| crystal | case | method | remark | result |
|---|---|---|---|---|
| a-Sc2O3 | one H2O molecule, most stable site in a single supercell, center 2.3 Å from the nearest unperturbed host atom, shortest guest–host distance d(H–O) = 1.46 Å, static | r2SCAN+rVV10 | a learned potential made the glass; for the intact gas, which may also react with the glass | harmonic wavenumber of the guest with the glass held still (7th highest mode) 450 cm-1; harmonic wavenumber of the guest with the glass held still (8th highest mode) 300 cm-1; harmonic wavenumber of the guest with the glass held still (9th highest mode) 220 cm-1 |
| isolated slab with 5 metal-atom layers built from bulk Fm-3m HfO2 in the (111) orientation | 4 H2O adsorbed on each surface per 44 Å² cell | r2SCAN+rVV10 | not checked against measurements; the film left that phase as it relaxed, and what it became depends on the search; some molecules are loosely bound and turn easily; sensitive to the arrangement of H | mean bond length of OH bound to 2 cations (at the face with the lower vacuum level) 2.31 Å; mean Bader charge of OH bound to 2 cations (at the face with the lower vacuum level) -0.70 e; mean Bader charge of H2O bound to no cations (at the face with the lower vacuum level) -0.01 e; mean bond length of H2O bound to 1 cation (at the face with the lower vacuum level) 2.27 Å; mean Bader charge of H2O bound to 1 cation (at the face with the lower vacuum level) 0.00 e |